Simulation summary

Q: What does LDA give for In8 N7 Sb1 (space group P4̄m2)?
A: The energy of formation is -0.02 eV/atom.